According to r2SCAN meta-GGA, hexagonal CaLaSi (space group P6$_{3}$/mmc) has a formation energy of -0.46 eV/atom.
At the DFT (PBE) level, cubic Ba$_{4}$Bi$_{3}$ (space group I$\bar{4}$3d) shows a formation energy of -0.95 eV/atom.
At the r2SCAN meta-GGA level, orthorhombic HoOsSi (space group Pnma) shows a formation energy of -0.77 eV/atom.
According to r²SCAN+rVV10, tetragonal LiBaIr (space group P4/nmm) has a formation energy of -0.01 eV/atom.
According to r2SCAN meta-GGA, NdMg2 (space group Fd-3m) has a formation energy of -0.13 eV/atom.
According to r2SCAN meta-GGA, orthorhombic Ca$_{2}$LaPtGe$_{2}$ (space group Pnma) has a formation energy of -0.91 eV/atom.
According to r²SCAN+rVV10, hexagonal Sc$_{4}$O$_{4}$SeS (space group P$\bar{6}$m2) has a formation energy of -3.34 eV/atom.
At the r2SCAN meta-GGA level, rhombohedral Y$_{2}$O$_{2}$BrCl (space group R3m) shows a formation energy of -3.33 eV/atom.